We ran r²SCAN on tetragonal yttrium manganese silicide YMnSi (001) (P4/nmm) (Y-terminated, with Si beneath) and found that its Δz of surface Y (positive away from the slab center) is -0.16 Å.

We ran r²SCAN on tetragonal V-Ga compound VGa (101) (P4/mmm) (VGa-terminated, with VGa beneath) and found that its electron work function is 4.57 eV.

We ran HSE06 on orthorhombic Li5NBr2 (001) (Immm) (Br-terminated, with 2 Li beneath, from the bulk band edges) and found that its EA is 2.03 eV.

We ran HSE06 on the (001) surface of Ag2SeO4 (Fddd) (ending in 2 O over Ag2Se, from the bulk band edges) and found that its EA is 5.35 eV.